Calculated properties

DFT (r2SCAN) run on SnRh4Mg2Ge [P4/mmm] finished: Rh 4d PDOS per atom integrated over occupied states = 8.6, EF-referenced center of mass of the occupied Rh 4d partial DOS = -3.05 eV, Sn 5s PDOS per atom integrated over occupied states = 1.3, EF-referenced center of mass of the occupied Sn 5s partial DOS = -9.18 eV, Sn 5p PDOS per atom integrated over occupied states = 2.9, EF-referenced center of mass of the occupied Sn 5p partial DOS = -4.67 eV